Computed values

When C40 WSi2 (+0.8% [11-20] uniaxial strain) is calculated with SCAN, the strain energy per atom is 1.007 meV per atom and the σ (uniaxial, tension positive) is 3.166 GPa.
When Ba2Te2SeS in P1 (+2.4% biaxial strain in the (001) plane, other dimensions held) is calculated with r2SCAN, the strain energy per atom is 8.424 meV per atom and the half-trace of the in-plane stress tensor (compression negative) is 1.432 GPa.
We ran r2SCAN on NbAs2 in C2/m (+1.5% (001) biaxial strain, out-of-plane dimension fixed) and found that its strain energy per atom is 8.198 meV per atom and its half-trace of the in-plane stress tensor (compression negative) is 4.634 GPa.
We ran r2SCAN on Mg3VO4 in P2/c (-3.6% (100) biaxial strain, out-of-plane dimension fixed) (remark: doubtful: two programs disagree under PBEsol) and found that its strain energy per atom is 34.85 meV per atom.
When Fr4Na4Te3Se in I4mm (+1% [110] uniaxial strain) is calculated with r2SCAN, the strain energy per atom is 0.263 meV per atom and the σ (uniaxial, tension positive) is 0.224 GPa.
We ran SevenNet-l3i5 (machine-learned potential) on Ba3Au2Zn2As4 in P-3m1 (+1.5% uniaxial strain along [1-100]) and found that its strain energy per atom is 1.172 meV per atom and its σ (uniaxial, tension positive) is 0.920 GPa.
We ran r2SCAN on Al3BP3As in Pmm2 (-1.5% biaxial strain in the (001) plane) and found that its strain energy per atom is 4.401 meV per atom and its half-trace of the in-plane stress tensor (compression negative) is -2.579 GPa.
When ZrGeO4 in I41/a (+1.6% biaxial strain in the (100) plane, other dimensions held) is calculated with PBEsol, the strain energy per atom is 7.925 meV per atom and the half-trace of the in-plane stress tensor (compression negative) is 7.324 GPa.
When MgZn4SeTe4 in Imm2 (+1.2% [001] uniaxial strain) is calculated with PBEsol, the strain energy per atom is 0.487 meV per atom and the σ (uniaxial, tension positive) is 0.476 GPa.
When Ag2ZnPbS4 in I-4 (-1.5% (001) biaxial strain, out-of-plane dimension fixed) is calculated with r2SCAN+rVV10, the strain energy per atom is 4.559 meV per atom and the half-trace of the in-plane stress tensor (compression negative) is -2.161 GPa.
When HfIrCu in Cmcm (-1.6% biaxial strain in the (010) plane) is calculated with PET-OMat-S (machine-learned potential), the strain energy per atom is 6.898 meV per atom and the half-trace of the in-plane stress tensor (compression negative) is -4.378 GPa.
We ran PET-OMat-S+D3(BJ) (machine-learned potential) on InGaPAs in Pmm2 (-1.2% [001] uniaxial strain) and found that its strain energy per atom is 0.676 meV per atom and its σ (uniaxial, tension positive) is -0.720 GPa.
When TiGeO4 in I-4m2 (-1.2% (001) biaxial strain) is calculated with rev-vdW-DF2, the strain energy per atom is 2.689 meV per atom and the half-trace of the in-plane stress tensor (compression negative) is -3.220 GPa.
When hexagonal BaBr2 (+3% [1-100] uniaxial strain) is calculated with r2SCAN, the strain energy per atom is 2.881 meV per atom and the σ (uniaxial, tension positive) is 0.897 GPa.
We ran MACE-MPA-0 (machine-learned potential) on CuAsS in P-3m1 (-1.6% (10-10) biaxial strain) and found that its strain energy per atom is 3.493 meV per atom and its half-trace of the in-plane stress tensor (compression negative) is -1.764 GPa.
When InGa5As3Sb3 in P3m1 (+2.4% (0001) biaxial strain) is calculated with r2SCAN, the strain energy per atom is 11.82 meV per atom and the half-trace of the in-plane stress tensor (compression negative) is 2.827 GPa.
When GdTaO4 in P2/c (-1% biaxial strain in the (001) plane) is calculated with PET-OMat-S (machine-learned potential), the strain energy per atom is 1.920 meV per atom and the half-trace of the in-plane stress tensor (compression negative) is -2.422 GPa.
We ran PBEsol on CsPSSe2 in Immm (-1.6% [100] uniaxial strain) and found that its strain energy per atom is 0.831 meV per atom and its σ (uniaxial, tension positive) is -0.542 GPa.
When LaYBi2 in R-3m (-0.5% biaxial strain in the (10-10) plane) is calculated with MACE-MPA-0 (machine-learned potential), the strain energy per atom is 0.465 meV per atom and the half-trace of the in-plane stress tensor (compression negative) is -0.432 GPa.
When Cd5Se3Te2 in R3m (-1.5% [0001] uniaxial strain) is calculated with r2SCAN, the strain energy per atom is 1.205 meV per atom and the σ (uniaxial, tension positive) is -0.815 GPa.
We ran rev-vdW-DF2 on HfSSe in P3m1 (-2.4% (0001) biaxial strain) and found that its strain energy per atom is 14.11 meV per atom and its half-trace of the in-plane stress tensor (compression negative) is -4.108 GPa.
We ran r2SCAN+D3(BJ) on CsRbHOCl in P1 (+1.5% (001) biaxial strain, out-of-plane dimension fixed) and found that its strain energy per atom is 1.755 meV per atom and its half-trace of the in-plane stress tensor (compression negative) is 0.658 GPa.
We ran PBEsol on Cs4TlI4Cl in I4 (+1.6% [100] uniaxial strain) and found that its strain energy per atom is 0.635 meV per atom and its σ (uniaxial, tension positive) is 0.251 GPa.
When Zr2PtS6 in P-3m1 (+3% [1-100] uniaxial strain) is calculated with r2SCAN+D3(BJ), the strain energy per atom is 8.664 meV per atom and the σ (uniaxial, tension positive) is 4.351 GPa.
When PdNiF6 in R-3 (sheared by +1.5% between the [0001] and [11-20] axes) is calculated with MACE-MPA-0 (machine-learned potential), the strain energy per atom is 0.443 meV per atom and the shear stress σ_s is 0.735 GPa.
When BaNbP2O8 in C2/m (+2.25% uniaxial strain along [100]) is calculated with PBEsol, the strain energy per atom is 1.250 meV per atom and the σ (uniaxial, tension positive) is 0.959 GPa.
We ran r2SCAN on Al3NPAs in P3m1 (uniaxial ε_[1-100] = +2%, ε_⊥ = 0) and found that its strain energy per atom is 2.753 meV per atom and its σ (uniaxial, tension positive) is 2.254 GPa.
We ran r2SCAN on hexagonal InGaO3 in P63/mmc (+1.6% biaxial strain in the (11-20) plane) and found that its strain energy per atom is 4.930 meV per atom and its half-trace of the in-plane stress tensor (compression negative) is 4.572 GPa.
When Mg3NSb in Pm-3m (-1.6% biaxial strain in the (001) plane) is calculated with LAK, the strain energy per atom is 4.842 meV per atom and the half-trace of the in-plane stress tensor (compression negative) is -3.020 GPa.
When Cu3Sc3SiSe8 in P-4 (-2.4% biaxial strain in the (001) plane) is calculated with PBEsol, the strain energy per atom is 2.034 meV per atom and the half-trace of the in-plane stress tensor (compression negative) is -0.589 GPa.
When Ir2SnPb3 in Pn-3m (+1.5% shear strain between [001] and [110]) is calculated with optB88-vdW, the strain energy per atom is 0.186 meV per atom and the shear stress σ_s is 0.247 GPa.
When 4H-SiC (-3.6% (0001) biaxial strain) is calculated with LDA, the strain energy per atom is 55.14 meV per atom and the half-trace of the in-plane stress tensor (compression negative) is -25.65 GPa.